{"compound": "orthorhombic Sb₂S₃", "system": "Ru at an interstitial site (Ruᵢ)", "method": "HSE06 hybrid DFT", "dNN(Ru–S) at q = +6 [Å]": 2.17, "dNN(Ru–S) at q = +3 [Å]": 2.42, "dNN(Ru–S) at q = +2 [Å]": 2.44, "dNN(Ru–S) at q = -2 [Å]": 2.30, "dNN(Ru–S) at q = -4 [Å]": 2.25}
{"compound": "Sc/V co-substituted Pca2₁ HfO₂ (Sc on 9.38% of cation sites, V on 9.38% of cation sites)", "system": "stress-free, one quasi-random Hf26Sc3V3O64 cell", "method": "HSE06 hybrid DFT", "remark": "not checked against measurements", "calculated band gap Eg (counting any defect levels) [eV]": 3.31}
{"compound": "adsorbed Br₂ on a bare monoclinic HfO₂ (-111) surface", "system": "coverage 0.76 per nm², intact", "method": "r2SCAN+rVV10", "remark": "at best metastable, as a reacted form is lower in r2SCAN+rVV10", "length of the shortest adsorbate-to-surface Br-Hf bond [Å]": 2.76, "largest change in Br–Br bond distance upon adsorption [Å]": 0.080}
{"compound": "[As(C₄H₃O₆)(OH)₃]⁻ = [As(C₄H₂O₆)(OH)₃]²⁻ + H⁺ (aqueous)", "system": "ligand, in any protonation state: L-tartrate", "method": "r2SCAN-D4/SMD//B3LYP-D4 with no outer waters and a literature proton hydration energy", "remark": "the same calculation in ωB97M-V/SMD missed its lab check; the method's mean absolute error on like measurements is 4.0 log units", "ionisation constant pKa at 25 °C": 5.4}